First-principles data

r2SCAN on r2SCAN+rVV10 geometries run on hydroxylated α-Al2O3(0001) surface with 15.3 bridging OH groups per nm², C atom (bonded to 3 H and Al; C-Al 1.98 Å; one of 2 alike) of intact adsorbed Al2Me6, θ = 0.73 nm⁻² (remark: partly dissociated, with a bond stretched by over 18%) finished: ground-state QTAIM charge of C = -0.69 e, q_Bader(C) with the core hole (hole charge included) = -1.35 e, screening electrons gained by the adsorbate with the core hole (Bader count, which overstates charge transfer) = 0.08, range of initial-state C 1s core-level shifts among like atoms (max − min) = 0.22 eV
r2SCAN on r2SCAN+rVV10 geometries run on a-HfO2 with F coverage of 6.7 nm⁻², C atom (bonded to 2 H, C and Zn) of intact adsorbed ZnEt2, θ = 0.84 nm⁻² (remark: one small patch, and a learned potential made the glass; the surface is metastable, as it has a lower form; a bond of the surface opens) finished: ground-state QTAIM charge of C = -0.33 e, q_Bader(C) with the core hole (hole charge included) = -1.16 e, screening electrons gained by the adsorbate with the core hole (Bader count, which overstates charge transfer) = 0.15